First-principles data

LAK on r2SCAN geometries run on amorphous InGaZnO4 (cooled at 270 K/ps), Ga atom (bonded to 5 O at 1.84 to 2.15 Å) (the lower in coupling of 2 such), defect-free, quenched sample 3 (remark: such values missed their lab check; a learned potential made the glass) finished: ⁷¹Ga C_Q = -16.5 MHz
r²SCAN run on amorphous Ga2O3, Ga atom (bonded to 5 O at 1.86 to 2.10 Å), defect-free, quenched sample 4 (remark: such values missed their lab check; a learned potential made the glass) finished: ⁷¹Ga C_Q = -20.8 MHz, EFG asymmetry parameter η = 0.27